rVV10 gives rhombohedral Zr3TaTe8 [R-3m, rhombohedral] a D(E) averaged from about 0.4 eV below to about 0.4 eV above EF of 0.466 states/eV per atom, a G_VRH of 12.85 GPa, a VRH Young's modulus of 33.52 GPa, an elastic stiffness c11 of 67.76 GPa, an elastic stiffness c12 of 16.97 GPa and an elastic stiffness c13 of 13.09 GPa.
HSE06+D3(BJ) predicts that a 2D sheet of rhombohedral GaSF [R3m, rhombohedral] (1 monolayer) has a calculated band gap of 4.77 eV.
DFT-PBEsol predicts that a Zr_Fe center in ε-FeSi [P2_13, cubic] (on 1 of 32 sublattice sites) has a total spin magnetic moment of the cell of 2 μB and a maximum local spin moment of 0.223 μB.
MACE-MPA-0 (machine-learned potential) gives monoclinic IrNiCu2Ag3 [Cm, monoclinic] a G_VRH of 30.36 GPa, a VRH Young's modulus of 84.18 GPa, a highest zone-center phonon frequency of the computed cell of 218.8 1/cm, a mixing enthalpy with respect to Cm IrNiCu5 and Cm IrNiAg5 of 55.65 meV/atom, a Poisson's ratio from the Hill-averaged bulk and shear moduli of 0.387 and a longitudinal sound speed in the polycrystalline material of 3.813 km s⁻¹.